Task: estimate the PBEsol result for v_O× (next to 3 In and 1 Mg) in MgInAlO4 (R3m) (calculated in a cell of 28 atoms).
Answer: average outward breathing displacement of the defect's nearest neighbours -0.027 angstrom and largest displacement of a host atom 0.055 angstrom

Q: What does PBE give for v_F× (4-fold site) in Ba2Zr2N3F3 (P-4m2) (calculated in a cell of 30 atoms)?
A: The average outward breathing displacement of the defect's nearest neighbours is -0.056 angstrom and the largest displacement of a host atom is 0.157 angstrom.

Q: What does PBE+D3(BJ) give for a neutral Se vacancy (next to 3 In) in InGaSe2 (P63mc) (32-atom cell)?
A: The average outward breathing displacement of the defect's nearest neighbours is -0.269 angstrom and the largest displacement of a host atom is 0.279 angstrom.

Task: estimate the LDA result for a neutral Co vacancy (next to 6 Co, 1 Ge and 6 Si) in Co4GeSi3 (R3) (32-atom cell).
Answer: average outward breathing displacement of the defect's nearest neighbours -0.029 angstrom and largest displacement of a host atom 0.107 angstrom

Q: What does LDA give for a neutral O vacancy in rutile HfO2 (P42/mnm) (24-atom cell)?
A: The average outward breathing displacement of the defect's nearest neighbours is -0.012 angstrom and the largest displacement of a host atom is 0.041 angstrom.

Q: What does PBE give for v_Ta× in TaW (Cmmm) (calculated in a cell of 32 atoms)?
A: The average outward breathing displacement of the defect's nearest neighbours is -0.080 angstrom and the largest displacement of a host atom is 0.104 angstrom.

Task: estimate the PBE+D3(BJ) result for v_S× (next to 3 Ta) in ordered Ta0.5Nb0.5S2 (P63/mmc) (calculated in a cell of 36 atoms).
Answer: average outward breathing displacement of the defect's nearest neighbours 0.215 angstrom and largest displacement of a host atom 0.510 angstrom

Task: estimate the PBEsol result for v_Zn× in ordered Hg0.5Zn0.5S (Cm) ((10-10) biaxial strain ε = +0.5% (indexed on the ordered crystal's axes), 32 atoms per cell).
Answer: average outward breathing displacement of the defect's nearest neighbours -0.020 angstrom and largest displacement of a host atom 0.220 angstrom

Task: estimate the r²SCAN result for v_Al× (10-fold site) in RuCuAl4 (R-3m) (calculated in a cell of 24 atoms).
Answer: average outward breathing displacement of the defect's nearest neighbours -0.049 angstrom and largest displacement of a host atom 0.241 angstrom

Task: estimate the LDA result for a neutral P vacancy (next to 4 Al) in GaAl3P3As (R3m) (32-atom cell).
Answer: average outward breathing displacement of the defect's nearest neighbours -0.147 angstrom and largest displacement of a host atom 0.339 angstrom

Task: estimate the PBE result for v_Ga× (site 3 of 3) in InGa3AlN5 (Cm) (calculated in a cell of 30 atoms).
Answer: average outward breathing displacement of the defect's nearest neighbours 0.228 angstrom and largest displacement of a host atom 0.238 angstrom

Task: estimate the PBE result for v_S× in rock-salt PbS (calculated in a cell of 32 atoms).
Answer: average outward breathing displacement of the defect's nearest neighbours -0.055 angstrom and largest displacement of a host atom 0.055 angstrom